Ca2BaNa3P2Sb (Amm2, No. 38)
functional: HSE06
calculated electronic band gap: 1.39 eV

ScYLi2I8 (C2/m, No. 12)
functional: r²SCAN+D3(BJ)
mean atomic volume: 35.8 Å^3/atom

Mg3Ir2Rh (P4/mmm, No. 123)
functional: MACE-MPA-0 (machine-learned potential)
second-order elastic constant C44: 82.28 GPa
Hill-averaged Poisson ratio: 0.293
longitudinal wave speed c_L in a polycrystal: 4.599 km/s
aggregate shear-wave velocity V_S: 2.490 km/s
Debye characteristic temperature from elastic data: 332.8 K

In4P3Bi (P-43m, No. 215)
functional: HSE06
calculated minimum vertical band gap: 0.231 eV

Pd6Ge2Si (P-6, No. 174)
functional: HSEsol
mean atomic volume: 14.3 Å^3/atom

Zn2SnSiAs3P (P1)
functional: MACE-MPA-0 (machine-learned potential)
Hill shear modulus: 29.85 GPa
Young's modulus E in the Hill approximation: 78.21 GPa
Γ-point frequency of the computational cell's topmost phonon branch: 411.0 cm-1
mixing enthalpy with respect to I-4 Zn2SnSiAs4 and I-4 Zn2SnSiP4: -0.091 meV/atom
Hill-averaged Poisson ratio: 0.310
longitudinal wave speed c_L in a polycrystal: 4.793 km/s

InZnTi4P2 (P-6m2, No. 187)
functional: PBEsol
second-order elastic constant C33: 171.3 GPa
second-order elastic constant C44: 78.37 GPa
Hill-averaged Poisson ratio: 0.283
longitudinal wave speed c_L in a polycrystal: 5.833 km/s
aggregate shear-wave velocity V_S: 3.211 km/s
Debye characteristic temperature from elastic data: 415.3 K

Ta3V2 (R-3m, No. 166)
functional: r2SCAN
mean atomic volume: 16.2 Å^3/atom

ZnCd4S5 (I-4m2, No. 119)
functional: SevenNet-l3i5 (machine-learned potential)
Hill shear modulus: 16.66 GPa
Young's modulus E in the Hill approximation: 45.48 GPa
second-order elastic constant C11: 82.67 GPa
second-order elastic constant C12: 34.30 GPa
second-order elastic constant C13: 50.08 GPa
second-order elastic constant C33: 73.48 GPa

KCsS2 (Imm2, No. 44)
functional: PBEsol
Hill shear modulus: 4.27 GPa
Young's modulus E in the Hill approximation: 11.66 GPa
Hill-averaged Poisson ratio: 0.365
longitudinal wave speed c_L in a polycrystal: 2.748 km/s
aggregate shear-wave velocity V_S: 1.267 km/s

TaLaBa2O6 (P2_1/c, No. 14)
functional: PBEsol
remark: without LO-TO splitting
highest Γ-point phonon frequency: 770 cm-1

rhombohedral Al4C3 (R-3m, No. 166), [0001]–[11-20] shear strain: +3.6%
functional: LDA
energy difference ΔE with respect to the unstrained lattice: 5.054 meV/atom
shear component of the stress tensor: 4.067 GPa